{"compound": "gaseous SeMe⁺", "system": "triplet, cation of: methylselenium", "method": "ωB97M-V//ωB97X-D3(BJ)", "remark": "the singlet is spin-contaminated, so the true gap is probably about twice this", "E_el(S = 0) − E_el(S = 1) [eV]": 0.39}
{"compound": "the reaction Ti(N(CH3)2)2* → Ti(N(CH3)2)* + N(CH3)2* on Si-terminated C54-TiSi2(111)", "method": "harmonic transition-state theory on rev-vdW-DF2", "remark": "this method missed its lab check on barriers", "log10(k_1/s⁻¹), forward step, T = 200 °C": 11.4, "log10(k_1/s⁻¹), forward step, T = 300 °C": 11.8, "log10(k_1/s⁻¹), forward step, T = 400 °C": 12.1, "log10 of the reverse reaction rate per site in s⁻¹ at unit coverages and 300 °C": 10.4}
{"compound": "step in which adsorbed NH2 and adsorbed O react to give adsorbed NH and adsorbed OH on Co/Si-terminated CoSi2(110)", "method": "optB88-vdW//rev-vdW-DF2", "remark": "the same calculation in rev-vdW-DF2 missed its lab check", "ΔE‡ from the separately adsorbed reactants [eV]": 0.70}
{"compound": "amorphous In-Ga-Zn oxide (In:Ga:Zn = 2:3:1)", "system": "O atom (bonded to 1 In and 2 Ga; 2.20 Å from the defect) at an O vacancy holding one H (charge +1; as H on metal; the missing O was bonded to 1 In, 2 Ga and 1 Zn; nearest metals Ga at 2.0 Å, Ga at 2.2 Å, Zn at 2.2 Å, In at 2.6 Å and Ga at 2.9 Å)", "method": "DFT (r2SCAN)", "remark": "such values missed their lab check; a learned potential made the glass; includes a lasting rearrangement of the glass", "oxygen-17 quadrupolar coupling C_Q [MHz]": 6.13, "asymmetry parameter of the nuclear quadrupole interaction": 0.14}
{"compound": "diamond cubic elemental silicon", "space_group": "Fd-3m", "system": "substitutional As dopant adjacent to a substitutional Zn dopant, charge 0, spin 1/2, about Cs symmetry, nucleus: Si with 1 Zn at 2.34 Å and 3 Si at 2.34 Å, 3.96 Å from the atom with the most spin", "method": "PBEsol on HSE06 geometries", "atomic spin population (Voronoi partitioning) [electrons]": 0.010}
{"compound": "monoclinic hafnium(IV) oxide", "space_group": "P21/c", "system": "Al substituting for Hf, charge +1, no free-carrier scattering, 1e20 defects/cm³, averaged over directions", "method": "r2SCAN + T-matrix and Boltzmann transport", "remark": "this method missed its lab check on dopants that give free carriers; the defect's scattering is probably a little low; the host's anharmonic force constants fit less well than usual", "κ_lat at 300 K with boundary scattering (L = 20 nm) [W m⁻¹ K⁻¹]": 4.40, "κ_lat at 300 K with boundary scattering (L = 100 nm) [W m⁻¹ K⁻¹]": 6.17, "κ_lat at 300 K with boundary scattering (L = 1000 nm) [W m⁻¹ K⁻¹]": 8.16}
{"compound": "ceria (ceric oxide)", "space_group": "Fm-3m", "system": "W substituting for Ce", "method": "DFT (r2SCAN)", "remark": "this charge state isn't settled", "d_min(W–O), q = +3 [Å]": 1.84, "off-centre displacement of the W atom at charge +3 [Å]": 0.15}
{"compound": "0.25 ML O(hcp)/Ru(0001)-(2×2)", "system": "N atom (bonded to 2 C and Hf, and to Ru of the surface) of intact adsorbed HfCp(NMe2)3, coverage 0.99 per nm²", "method": "RPBE ΔSCF on r2SCAN+rVV10 geometries", "remark": "not checked against measurements", "N 1s XPS chemical shift vs. gas-phase Hf(C5H5)[N(CH3)2]3 (N bonded to 2 C and Hf) after adding the surface's pre-adsorption work function [eV]": 0.20}
{"compound": "NiAl (nickel monoaluminide)", "space_group": "Pm-3m", "system": "Na substituting for Al", "method": "RPBE on r2SCAN geometries", "remark": "not checked against measurements", "heat of solution of sodium (references: bulk Na and bulk Al) [eV]": 2.90}
{"compound": "Mn hopping along the Cu/TiN coincidence interface (Cu(111) ∥ TiN(111), Ti-terminated)", "system": "matched at 4:3 surface cells, rotated by 30°, TiN strained by -2.4% and -2.4%", "method": "DFT (r2SCAN)", "remark": "this method missed its lab check; an idealized interface; may depend on the cell's width", "manganese interstitial or interstitialcy migration barrier in the [-101] direction [eV]": 0.81, "manganese interstitial or interstitialcy migration barrier in the [1-21] direction [eV]": 0.81}
{"compound": "SiO2(101) (α-cristobalite, 4.9 single silanols/nm²)", "system": "band of the skeletal bend at C bonded to three C and Hf (mixed with the C-C stretch of CH3 bonded to C; 4 modes per cell) at the reacting site after the step O-H* + Hf(MeCp)2Me(OMe) → O-Hf(MeCp)2(OMe)* + CH4, 1.6 nm² cell", "method": "rev-vdW-DF2", "remark": "not checked against measurements; the product may have lower forms", "I_IR per cell (E ⊥ surface) [km/mol]": 0.8}
{"compound": "Al7Cu2Ca3", "space_group": "R-3m", "system": "r2SCAN structure", "method": "r2SCAN + Boltzmann transport with a constant mean free path", "remark": "this method missed its lab check; the bands' parts of the mean Hall coefficient nearly cancel, so unequal scattering could change even its sign", "apparent carrier concentration from the magnitude of the mean Hall coefficient at 295 K [×10²² cm⁻³]": 3.81, "μ_H/λ at 295 K (mean free path λ in nm) [cm2/V·s]": 1.03}
{"compound": "single gas-phase pair of neutral H and Ag atoms", "system": "lowest electronic state found, head-on collision, by centre-of-mass energy", "method": "scalar-relativistic CCSD(T)", "remark": "not checked against measurements", "minimum approach distance at an energy of 1 eV [Å]": 1.113, "minimum approach distance at an energy of 3 eV [Å]": 1.035, "minimum approach distance at an energy of 10 eV [Å]": 0.883, "minimum approach distance at an energy of 30 eV [Å]": 0.704, "minimum approach distance at an energy of 100 eV [Å]": 0.508, "minimum approach distance at an energy of 300 eV [Å]": 0.3464}
{"compound": "organosilicate glass (SiCOH) with CH2 as a quarter of its bridges (modelled as Si32C16O48H32)", "system": "reaction Si-O + HCl → Si-Cl + H-O of one molecule with one Si-O bond, at one 1.63 Å bond picked as typical, with the attacked Si bonded to 3 O and 1 C, and the leaving O to 2 Si at an angle of 140° to the bond, at the transition state", "method": "r2SCAN+rVV10", "remark": "the glass is a bond-switching model; the attacked bond doesn't fully break", "Bader effective charge of the Si being attacked [e]": 3.06, "Bader charge on the leaving O atom [e]": -1.50, "Bader charge of the molecule-derived Cl [e]": -0.77, "partial charge (Bader) on the transferred H [e]": 0.66}
{"compound": "the reaction C2H5* + O* → CH3CH* + OH* on Mo(110)", "method": "harmonic transition-state theory on RPBE//rev-vdW-DF2", "log10(k_f/s⁻¹) at 200 °C, per site at unit coverages": -0.8, "log10(k_f/s⁻¹) at 300 °C, per site at unit coverages": 1.6, "log10(k_f/s⁻¹) at 400 °C, per site at unit coverages": 3.3, "log10 of the reverse reaction rate per site in s⁻¹ at unit coverages and 300 °C": 8.5}
{"compound": "wurtzite AlN(0001) film sandwiched between N-terminated TiN(111) electrodes under short-circuit conditions", "system": "8 cation planes thick, rock-salt TiN strained to fit the film, abrupt single-domain model", "method": "PBEsol with a finer k-mesh on r2SCAN+rVV10 geometries", "remark": "the same calculation in HSE06 missed its lab check; an electrode reconstructed; sensitive to the k-mesh", "conduction-band offset from the electrode Fermi level (P away from the interface) [eV]": 2.28, "electron injection barrier at the electrode to which the polarization points [eV]": 2.72, "hole barrier Φ_h at the interface with negative bound polarization charge [eV]": 1.95, "φ_Bp at the interface where P points from the film into the electrode [eV]": 1.51}
{"compound": "gaseous SnCl4(PH3)⁺", "system": "doublet, in loosely held pieces, cation of: tetrachloro(phosphine)tin", "method": "ωB97X-D3(BJ)", "remark": "DFT may falsely share the charge between the ion's pieces", "zero point energy (ZPE) [eV]": 0.865}
{"compound": "Si(001)-2×1 with H background coverage around the reaction site and one Sb atom just beneath that site", "system": "reaction B2H6(g) → BH3* + BH3(g) (dissociative adsorption) at the two atoms of one dimer (bare Si and bare Si), 2.36 nm² cell", "method": "r2SCAN+rVV10", "remark": "the saddle covers only part of the step", "TS distance between the B and Si atoms that become bonded [Å]": 2.54, "R(B-B) in the transition-state geometry, bond broken [Å]": 2.05, "R(B-H) in the transition-state geometry, shorter of the two bonds broken [Å]": 1.40, "TS bond length of the longer of the two B–H bonds that are cleaved [Å]": 2.28, "minimum possible magnitude of the imaginary frequency at the saddle point [cm-1]": 235}
{"compound": "an adlayer of OH on N-terminated ε-TaN(10-11)", "system": "1.12 nm² cell", "method": "rev-vdW-DF2", "remark": "not checked against measurements; the surface itself rearranges; at best metastable in rev-vdW-DF2; a forced packing, past saturation", "ΔE_f per adsorbate at 14.3 nm^-2 vs. H2O(g) and H2(g), mean [eV]": -0.90}
{"compound": "(Li, Y)-codoped w-ZnO with Li on 4.17% and Y on 4.17% of cation sites", "system": "stress-free, one quasi-random Zn44Li2Y2O48 cell, single domain", "method": "r2SCAN+rVV10", "remark": "this method missed its lab check", "piezoelectric charge coefficient (d33) [pm/V]": 19.2, "piezoelectric charge coefficient (d31) [pm/V]": -9.0, "piezoelectric charge coefficient (d15) [pm/V]": -14.9, "effective piezoelectric coefficient d33,f of a clamped film along c [pm/V]": 8.47}
{"compound": "4H-carborundum", "system": "Au substituting for C, 4H polytype, hexagonal (h) C site, charge +3, no free-carrier scattering, 1e20 defects/cm³, averaged over directions", "method": "HSE06 (partly with r2SCAN force constants) + T-matrix and Boltzmann transport", "remark": "the same calculation in r2SCAN missed its lab check on dopants that give free carriers; the defect's scattering is probably a little low; from a small supercell, whose images affect the defect strongly", "reduction in lattice thermal conductivity at 300 K [%]": 72, "increase in thermal resistivity at 300 K [m K/kW]": 5.4}
{"compound": "the gas-phase ligand exchange WCl5 + SiH3N(CH3)2 → W(N(CH3)2)Cl4 + SiH3Cl", "method": "ωB97X-D3(BJ)", "W–N internuclear separation for the new bond in the first-listed product [Å]": 1.86, "Mayer bond order between the newly bonded W and N atoms in the first product": 1.46, "Hirshfeld charge of W in the first product [e]": 0.56, "length of the new silicon–chlorine bond in the second reaction product [Å]": 2.05, "Mayer bond order (MBO) of the newly formed Si–Cl bond in the second product": 1.13, "Hirshfeld charge on Si in the second product [e]": 0.34}
{"compound": "interstitial H near the interface of Al2O3 on As-terminated In0.5Ga0.5As(001)", "system": "9.2 Å into the In0.5Ga0.5As from interface 1, the upper As-terminated (001) face of In0.5Ga0.5As against Al2O3, bonded to 1 As + 1 In at charge +1, bonded to 1 Ga at charge -1, Fermi level at the VBM of In0.5Ga0.5As, against H2 molecules", "method": "HISS", "remark": "one site in one model; not checked against measurements", "formation energy, charge state +1 [eV]": 0.53, "formation energy, charge state 0 [eV]": 1.83}
{"compound": "clean (0001) surface of cobalt", "system": "C atom (bonded to H, C and N, and to Co of the surface; one of 2 alike) of intact adsorbed pyrrole, coverage 1.19 per nm²", "method": "PBEsol ΔSCF on r2SCAN+rVV10 geometries", "remark": "its lab check passed, but had no case like this", "C 1s core-electron binding energy (CEBE) from E_F on a scale anchored to one measured line [eV]": 285.42}
{"compound": "Si-Si scission by NH3(aq) (Si model cluster: Si(SiH3)F2-SiH3)", "system": "3 further explicit waters, etchant at 1 mol/L, associative path", "method": "DLPNO-CCSD(T)/CBS//B3LYP-D4 plus ωB97M-V/SMD solvation", "remark": "this method missed its lab check", "Gibbs free energy barrier at 25 °C (largest rise from the reactants or any preceding minimum, including off-path minima) [kJ/mol]": 109.7, "common logarithm of the transition-state theory (TST) rate per bond per second in 1 molar etchant at 25 °C": -6.4}
{"compound": "Rh(acac)3/Al(CH3)3 thermal ALD process for Rh on Rh(211)", "system": "doses: 10 Pa for 2 s then 100 Pa for 10 s, with 5 s purges, acac: acetylacetonate", "method": "a mean-field microkinetic model on rev-vdW-DF2 (worse than guessing on published processes)", "remark": "this model missed its lab check; every site acts as a step edge in the model; the model has no sink for the precursor's carbon, so any that stays limits growth; saturation is unsure, as dense layers rebuild the surface; no growth of Rh, with solid C favoured; that may be false, as this functional puts deposition too far uphill", "net growth per cycle (GPC) of Rh at 100 °C [atoms/nm²]": 0.00, "net growth per cycle (GPC) of Rh at 200 °C [atoms/nm²]": 0.00, "net growth per cycle (GPC) of Rh at 300 °C [atoms/nm²]": 0.00}
{"compound": "amorphous InGaZnO_x (In/Ga/Zn molar ratio 3/1/2)", "system": "O atom (neighbours Zn at 1.92 Å (which has 4 O), Zn at 2.08 Å (4 O), In at 2.17 Å (6 O), In at 2.24 Å (5 O); 1.94 Å from the defect) at an O vacancy (charge +2; the missing O was bonded to 2 In and 1 Zn; nearest metals Zn at 2.0 Å, In at 2.3 Å, In at 2.6 Å, Ga at 3.2 Å and Zn at 3.3 Å), 1 eV broadening, energy scale calibrated to ZnO's measured peak", "method": "r2SCAN with a full core hole", "remark": "not checked against measurements; a learned potential made the glass", "absolute height of the 1st of 3 peaks in the oxygen K-edge absorption spectrum [Mb]": 1.07, "O K-edge XAS intensity at the top of peak 2 of 3 (as a cross section) [Mb]": 0.69, "oxygen K-edge X-ray absorption cross section at peak 3 of 3 [Mb]": 0.39}
{"compound": "alpha-Al2O3", "space_group": "R-3c", "system": "interstitial Au, net spin 1 μB at charge 0 and 0 μB at charge -1", "method": "DD-r2SCAN", "remark": "one charge is never the lowest (negative U); such values missed their lab check", "vertical emission energy for recombination of a conduction band electron with the defect in charge state 0 [eV]": 1.98, "vertical optical ionization energy, electron to the conduction band, initial charge state -1 [eV]": 5.44, "vertical PL energy, valence band hole captured by the defect at q = -1 [eV]": 4.71, "E_opt (vertical), hole photoionization to the valence band from charge 0 [eV]": 8.17}
{"compound": "stack of orthorhombic Hf0.5Zr0.5O2 between W(001) electrodes", "method": "LAK", "remark": "one small model of the interface", "number of electrons gained by the electrode per unit interface area from Bader analysis [per nm²]": -1.98}
{"compound": "fivefold-coordinated site on the α-AlF3 (01-12) surface", "system": "ligand transfer F* + GeCl4 → Cl* + GeFCl3, which hands Cl to a top Al atom (originally bonded to 5 F), 1.92 nm² cell", "method": "r2SCAN+rVV10", "remark": "not checked against measurements; the ligand ends on another atom", "overall reaction energy, separated reactants to separated products [eV]": 0.43, "product desorption energy [eV]": 0.79}
{"compound": "anatase-phase TiO2/SiO2 superlattice with (001) interfaces", "system": "2 and 2 cation planes in turn, stress-free, space group P21/m", "method": "r2SCAN+rVV10", "remark": "not checked against measurements", "average length of the bonds to silicon [Å]": 1.779, "shortest Si–X bond (X = any bonded atom) [Å]": 1.719, "effective coordination number of Si": 5.9, "maximum atomic displacement of Si relative to its ideal position [Å]": 0.15, "average length of the bonds to titanium [Å]": 1.925, "shortest Ti–X bond (X = any bonded atom) [Å]": 1.881}
{"compound": "polar-oriented Al0.25Ga0.75N with Si3N4 overlayers", "system": "N atom (bonded to 3 Si at 1.73 to 1.86 Å; 3.0 Å from the defect's centre; 3.9 Å into the amorphous Si3N4 from the interface at the N face (000-1) of Al0.25Ga0.75N) at an N vacancy (charge +3; 1.8 Å into the amorphous Si3N4 from the interface at the N face (000-1) of Al0.25Ga0.75N) in a stack", "method": "r2SCAN ΔSCF on HSE06 geometries", "remark": "atoms' shifts narrowly missed their lab check; one small model of the interface; includes this model's interface dipole", "N 1s binding energy shift referenced to the average in the interior of defect-free Al0.25Ga0.75N [eV]": 1.56}